First-principles data

With MACE-MPA-0 (machine-learned potential), we obtain for Fe3Ir8 [C2/m] a lowest optical phonon frequency at Γ (imaginary shown as negative) of 79.32 1/cm.

With EAM (force field), we obtain for Ta$_2$PtAl$_3$ [#166] (remark: doubtful: it relaxed to a cell whose proportions differ from the given one's by over 8%) a lowest optical phonon frequency at Γ (imaginary shown as negative) of -47.03 1/cm.

With MACE-MPA-0 (machine-learned potential), we obtain for RhPt$_8$ [#139] a lowest optical phonon frequency at Γ (imaginary shown as negative) of 86.17 1/cm.

Calculations on C$_7$H$_8$Se [#4] (0.5 GPa) with r2SCAN+D3(BJ) yield a lowest optical phonon frequency at Γ (imaginary shown as negative) of 31.99 1/cm.

With DFT (PBEsol), we obtain for ordered In$_{0.25}$Ga$_{0.75}$P$_{0.75}$Sb$_{0.25}$ [#156] a lowest optical phonon frequency at Γ (imaginary shown as negative) of 41.43 1/cm.

Calculations on Ba$_3$SSe$_2$ [#164] with MACE-MPA-0 (machine-learned potential) yield a lowest optical phonon frequency at Γ (imaginary shown as negative) of 59.29 1/cm.

With DFT (PBEsol), we obtain for Nb$_8$Pb [#139] a lowest optical phonon frequency at Γ (imaginary shown as negative) of 49.62 1/cm.

Calculations on BaCuZnGe$_2$ [#119] with PET-OMat-S (machine-learned potential) yield a lowest optical phonon frequency at Γ (imaginary shown as negative) of 29.76 1/cm.

With DFT (PBEsol), we obtain for Lu3O4Br [P4/mmm] a lowest optical phonon frequency at Γ (imaginary shown as negative) of -47.30 1/cm, a ⟨ε$_∞$⟩ of 4.712 and a zero-frequency electronic refractive index (directional average) of 2.171.

With DFT (PBEsol), we obtain for V$_2$MnIr$_9$ [#123] (remark: not the ground state) a lowest optical phonon frequency at Γ (imaginary shown as negative) of 86.61 1/cm.

With SevenNet-l3i5 (machine-learned potential), we obtain for NbCoSi [#166] a lowest optical phonon frequency at Γ (imaginary shown as negative) of 122.2 1/cm.

With DFT (PBEsol), we obtain for Na2InAlTe4 [I-4] a lowest optical phonon frequency at Γ (imaginary shown as negative) of 31.43 1/cm, a ⟨ε$_∞$⟩ of 6.236 and a zero-frequency electronic refractive index (directional average) of 2.497.